DFT results

Q: What does TASK on r2SCAN geometries give for the extrinsic (extra-plane) stacking fault on (0001) in InP [#186] (repeated every 51 Å) (remark: not checked against measurements; a shift away from the gap comes only from the repetition)?
A: The calculated band gap reduction is 0.028 eV, the VBM shift relative to the perfect crystal is -0.003 eV and the ΔEc relative to the perfect crystal (positive = higher in energy) is -0.032 eV.

Task: estimate the r²SCAN result for the APB on (112) in BAs [#216] (mean of two inequivalent boundaries, repeated every 30 Å) (remark: not checked against measurements).
Answer: calculated band gap reduction 0.580 eV, VBM shift relative to the perfect crystal 0.136 eV and ΔEc relative to the perfect crystal (positive = higher in energy) -0.444 eV

Task: estimate the HSE06 on r2SCAN geometries result for the prismatic stacking fault on (11-20) in GaN [P63mc] (with a shift of 1/2[1-101], repeated every 30 Å) (remark: not checked against measurements).
Answer: calculated band gap reduction 0.093 eV, VBM shift relative to the perfect crystal 0.073 eV, ΔEc relative to the perfect crystal (positive = higher in energy) -0.019 eV and calculated band gap of the perfect crystal 3.214 eV

Q: What does r²SCAN give for the four-layer hexagonal inclusion on (111) in GaSb [#216] (both faces together, repeated every 57 Å) (remark: not checked against measurements; a shift away from the gap comes only from the repetition)?
A: The calculated band gap reduction is 0.034 eV, the VBM shift relative to the perfect crystal is 0.052 eV and the ΔEc relative to the perfect crystal (positive = higher in energy) is 0.018 eV.

Task: estimate the TASK on r2SCAN geometries result for the intrinsic SF on (111) in ZnTe [#216] (under 2% compressive biaxial strain in the plane, repeated every 50 Å) (remark: not checked against measurements; a shift away from the gap comes only from the repetition).
Answer: calculated band gap reduction 0.001 eV, VBM shift relative to the perfect crystal 0.006 eV and ΔEc relative to the perfect crystal (positive = higher in energy) 0.006 eV

Q: What does r²SCAN give for the (0001) intrinsic stacking fault with ...ABABCACA... stacking in BeO [#186] (under 2% compressive biaxial strain in the plane, repeated every 48 Å) (remark: not checked against measurements)?
A: The calculated band gap reduction is 0.312 eV, the VBM shift relative to the perfect crystal is 0.048 eV and the ΔEc relative to the perfect crystal (positive = higher in energy) is -0.264 eV.

Task: estimate the TASK on r2SCAN geometries result for the CTB on (111) in SiC [#216] (a rotation twin, under 2% tensile biaxial strain in the plane, repeated every 35 Å) (remark: not checked against measurements; a shift away from the gap comes only from the repetition; not converged with the faults' spacing).
Answer: calculated band gap reduction -0.063 eV, VBM shift relative to the perfect crystal 0.003 eV and ΔEc relative to the perfect crystal (positive = higher in energy) 0.066 eV

Task: estimate the HSE06 on r2SCAN geometries result for the growth-type intrinsic stacking fault (I1) on (0001) in AlN [#186] (under 2% compressive biaxial strain in the plane, repeated every 48 Å) (remark: not checked against measurements).
Answer: calculated band gap reduction 0.311 eV, VBM shift relative to the perfect crystal 0.059 eV, ΔEc relative to the perfect crystal (positive = higher in energy) -0.252 eV and calculated band gap of the perfect crystal 5.986 eV

Task: estimate the HSE06 on r2SCAN geometries result for the intrinsic SF on (111) in Si [#227] (under 2% compressive biaxial strain in the plane, repeated every 44 Å) (remark: not checked against measurements; a shift away from the gap comes only from the repetition).
Answer: calculated band gap reduction 0.022 eV, VBM shift relative to the perfect crystal 0.067 eV and ΔEc relative to the perfect crystal (positive = higher in energy) 0.046 eV

Task: estimate the HSE06 on r2SCAN geometries result for the CTB on (111) in AlSb [#216] (a rotation twin, under 3% compressive strain along the plane's normal, counting the work against that constant stress, repeated every 34 Å) (remark: not checked against measurements; a shift away from the gap comes only from the repetition).
Answer: calculated band gap reduction 0.001 eV, VBM shift relative to the perfect crystal -0.003 eV and ΔEc relative to the perfect crystal (positive = higher in energy) -0.004 eV

Task: estimate the TASK on r2SCAN geometries result for the four-layer hexagonal inclusion on (111) in GaAs [#216] (both faces together, repeated every 52 Å) (remark: not checked against measurements; a shift away from the gap comes only from the repetition).
Answer: calculated band gap reduction 0.024 eV, VBM shift relative to the perfect crystal 0.041 eV and ΔEc relative to the perfect crystal (positive = higher in energy) 0.016 eV

Q: What does HSE06 on r2SCAN geometries give for the laterally shifted antiphase boundary on (110) in AlAs [#216] (after sliding sideways from the ideal structure, repeated every 30 Å) (remark: not checked against measurements; a shift away from the gap comes only from the repetition)?
A: The calculated band gap reduction is 0.187 eV, the VBM shift relative to the perfect crystal is 0.217 eV and the ΔEc relative to the perfect crystal (positive = higher in energy) is 0.030 eV.

Task: estimate the r²SCAN result for the inversion domain boundary of Holt's type on (10-10) in InN [P63mc] (after sliding sideways from the ideal structure, repeated every 31 Å) (remark: not checked against measurements; a shift away from the gap comes only from the repetition; the bands overlap).
Answer: calculated band gap reduction 0.131 eV, VBM shift relative to the perfect crystal 0.741 eV and ΔEc relative to the perfect crystal (positive = higher in energy) 0.610 eV

Q: What does HSE06 on r2SCAN geometries give for the twinned slab bounded by two (111) twin boundaries three interplanar spacings apart in ZnSe [#216] (both faces together, repeated every 59 Å) (remark: not checked against measurements; a shift away from the gap comes only from the repetition)?
A: The calculated band gap reduction is -0.003 eV, the VBM shift relative to the perfect crystal is 0.005 eV and the ΔEc relative to the perfect crystal (positive = higher in energy) is 0.007 eV.

Task: estimate the HSE06 on r2SCAN geometries result for the CTB on (111) in CdTe [#216] (a rotation twin, under 2% compressive biaxial strain in the plane, repeated every 34 Å) (remark: not checked against measurements; a shift away from the gap comes only from the repetition).
Answer: calculated band gap reduction -0.002 eV, VBM shift relative to the perfect crystal 0.002 eV and ΔEc relative to the perfect crystal (positive = higher in energy) 0.004 eV

Task: estimate the TASK on r2SCAN geometries result for the CTB on (111) in ZnS [#216] (a rotation twin, under 2% tensile biaxial strain in the plane, repeated every 34 Å) (remark: not checked against measurements; a shift away from the gap comes only from the repetition).
Answer: calculated band gap reduction -0.018 eV, VBM shift relative to the perfect crystal -0.005 eV and ΔEc relative to the perfect crystal (positive = higher in energy) 0.012 eV